Simulation summary

In₂PdLa₃Mg₃ (space group #189), (101̄0) slab, 19.8 Å slab by HSE06 hybrid DFT → electronic density of states near the Fermi level (within about 0.2 eV) 0.815 states/eV per atom